DFT results

Within r2SCAN ΔSCF on r2SCAN+rVV10 geometries, a surface Cu atom (bonded to 9 Cu, and to C of the adsorbate; 0.1 Å above the adsorbate-free surface's top heavy atom; one of 6 alike) beside the adsorbed product of the step Co(C5H5)(CO)* → Co(C5H5)* + CO* (earlier: CoCp(CO)2 dissociates at its bond to CO) on bare Cu(111) (coverage 1.14 per nm²) (remark: its lab check passed, but had no case like this; may be in another magnetic state; the product may have lower forms) is found to have a Cu 2p3/2 binding energy (referenced to the Fermi level, calibrated to one measured line) of 933.01 eV, a Cu 2p3/2 relative binding energy (substrate line set to zero) of 0.21 eV, a Cu 2p3/2 core-level shift excluding final-state screening, relative to the same line of the substrate of 0.28 eV and a ΔBE_final(Cu 2p3/2) vs. substrate peak of -0.07 eV.